First-principles data

According to r2SCAN-D4//ωB97X-D3(BJ), the gas-phase dissociative ionization e⁻ + Mo(CO)3(NH3) → Mo(CO)2(NH3)⁺ + CO + 2 e⁻ (remark: not checked against measurements; a ground state's spin is unsure) has a thermodynamic threshold energy at 0 K of 9.34 eV.

At the HSE06 level, Al on Ge's site in alpha-quartz GeO2 (P3121) (in its lowest form at each charge) (remark: the supercell may bias an open shell's anisotropy; not checked against measurements) shows a ΔE^f (q = +1, EF = Ev, hydrostatic, ΔV/V0 = -1.5%) of 15 meV, a ΔE^f (q = +1, EF = Ev, hydrostatic, ΔV/V0 = +1.5%) of -17 meV, a formation energy at -2% (001) biaxial strain relative to the unstrained crystal, charge state +1, Fermi level at the valence band maximum of 28 meV, a formation energy at +2% (001) biaxial strain relative to the unstrained crystal, charge state +1, Fermi level at the valence band maximum of -34 meV, a change in defect formation energy at -1% strain under uniaxial stress along [100] for charge state +1, most favorable orientation, Fermi level at the VBM of 1 meV and a change in defect formation energy at +1% strain under uniaxial stress along [100] for charge state +1, most favorable orientation, Fermi level at the VBM of -8 meV.

At the r2SCAN level, interstitial B at the (112)[11̄0] symmetric tilt grain boundary in C11b WSi₂ (one solute atom per 0.82 nm²) (remark: not checked against measurements) shows a ΔE_seg for the preferred segregation site, vs an interstitial site in bulk WSi₂ (<0 = bound) of -2.26 eV.

According to PBE0-D3(BJ), the gas-phase reaction Zn(NMe2) → Zn + NMe2 has a R(Zn-N_LG) in the reactant, LG = leaving group of 1.901 Å, a total Wiberg-Mayer bond index to the leaving ligand of 0.55, a relaxed force constant of the cleaved bond, before cleavage of 124 N/m, a Bader charge of the leaving ligand in the reactant of -0.44 e and a non-ZPE-corrected dissociation energy to fragments in their unrelaxed geometries of 48 kJ mol⁻¹.

According to r2SCAN, H at a vacancy trap on the Ni sublattice of Ni₂Al₃ (#164) (H next to 2 Al) (remark: not checked against measurements) has a ZPE-uncorrected E_bind(H_i–vacancy) with attraction taken as positive of 0.32 eV and an interstitial H–vacancy binding energy including zero-point energy (positive = attractive) of 0.36 eV.

At the a collision-limit estimate on PBE0-D3(BJ) level, the gas-phase reaction Ir(iPr-amd)3 → Ir(iPr-amd)2 + iPr-amd (iPr-amd: N,N'-diisopropylacetamidinato) (remark: not checked against measurements) shows a common logarithm of an upper bound on the high-pressure-limit rate constant in s⁻¹ at 200 °C of -9.1, a common logarithm of an upper bound on the high-pressure-limit rate constant in s⁻¹ at 300 °C of -3.5 and a common logarithm of an upper bound on the high-pressure-limit rate constant in s⁻¹ at 400 °C of 0.5.

At the RPBE level, O at the Σ5 (001) twist grain boundary in fcc Cu (one solute atom per 0.64 nm²) (remark: the same calculation in r2SCAN missed its lab check) shows an E_seg at the most stable segregation site, relative to an interstitial site in bulk Cu (negative if bound) of -0.72 eV.

According to r2SCAN-D4//ωB97X-D3(BJ), the gas-phase dissociation GeH3(iPr) → GeH3 + iPr (remark: not checked against measurements) has a bond strength (BDE, 0 K) of 2.72 eV.

According to DD-PBE0, H_O (one H on an O site) in amorphous In-Ga-Zn oxide with In:Ga:Zn = 3:2:1 (remark: a learned potential made the glass; not checked against measurements) has a std. dev. of ΔEr per H over sites, vacancy filled from H₂ gas, charge 0 when empty and +1 when filled, Fermi level at the conduction band minimum of 0.37 eV and a std. dev. of ΔEr per H over sites, vacancy filled from H₂ gas, charge +2 when empty and +1 when filled, Fermi level at the conduction band minimum of 0.32 eV.

At the r2SCAN-D4//ωB97X-D3(BJ) level, the gas-phase reaction SiCl(CH3)3 + SiH(OSiH3)3 → Si(CH3)3(Si(OSiH3)3) + HCl (second reactant: a molecular model of a hydride; surface modeled: silica) (remark: not checked against measurements) shows a H(TS) − H(separated reactants) at 298 K on the singlet (S = 0) surface of 206.6 kJ mol⁻¹.

At the r2SCAN level, an O atom (neighbours In at 2.09 Å (which has 3 O), In at 2.09 Å (6 O), In at 2.12 Å (6 O); 2.88 Å from the defect) at an O vacancy holding one H (charge 0; as H on metal; the missing O was bonded to 1 In, 1 Ga and 2 Zn; nearest metals Ga at 1.9 Å, Zn at 2.4 Å, Zn at 2.5 Å, In at 2.9 Å and Ga at 3.4 Å) in a-InGaZnO₄ cooled at a rate of 270 × 10¹² K/s (remark: a learned potential made the glass; this form is never the stable one in HSE06) shows an integrated s spin density within the atom's PAW sphere of 0.006 electrons and a l = 1 projected spin population in the atom's PAW augmentation sphere of 0.053 electrons.

According to ωB97M-V//ωB97X-D3(BJ), the gas-phase dissociation InCl2(NMe2)⁺ → InCl2 + NMe2⁺ (remark: not checked against measurements; a ground state's spin is unsure; the ion is taken intact, though it has a lower isomer) has a reaction energy for dissociation at 0 K of 3.19 eV.

At the PBEsol ΔSCF on r2SCAN geometries level, N_O–Va_O in HZO (#7) (polar orthorhombic phase, Hf and Zr in alternate (001) planes, charge +3, on the O site with 2 Hf at 2.04 to 2.14 Å and 1 Zr at 2.17 Å and the O site with 2 Zr at 2.03 to 2.16 Å and 1 Hf at 2.13 Å, atom: Hf with 5 O at 2.05 to 2.10 Å and 1 N at 2.17 Å, 2.2 Å from the defect) (remark: such values missed their lab check, which had only other elements; the frozen core may make Hf's shifts 10 to 20% too large) shows a Hf 4f core-level shift (CLS) referenced to the ideal bulk crystal of 0.27 eV.

At the HSE06 on r2SCAN geometries level, a Zn atom (bonded to 5 O at 2.01 to 2.16 Å) (the higher in coupling of 2 such) in amorphous InGaZnO_x (In/Ga/Zn molar ratio 1/3/6) (defect-free, quenched sample 4) (remark: such values missed their lab check; a learned potential made the glass) shows a ⁶⁷Zn C_Q of 16.7 MHz.

At the PBEsol level, rocksalt-structured MgO ((001) film at 0% biaxial strain, space group Fm-3m) (remark: not checked against measurements) shows a lowest Γ-point optical phonon frequency (16-atom cell, no LO-TO splitting) of 273 cm-1 and a maximum optical phonon frequency at Γ (16-atom cell, LO–TO splitting neglected) of 560 cm-1.

At the LAK + Landauer transport level, H at a (101̄1)[12̄10] STGB in hcp Ru (interstitial, 1.52 solute atoms per nm²) (remark: the same calculation in r2SCAN missed its lab check on pure metals' clean boundaries; may not be converged) shows a solute-induced increase in specific grain boundary resistance of 0.013 fΩ m², a specific resistance of 0.300 fΩ m², a mean probability of electron backscattering at the interface of 32.8 % and an area-normalised Landauer conductance, G/A of 1.093 ×10¹⁵ S/m².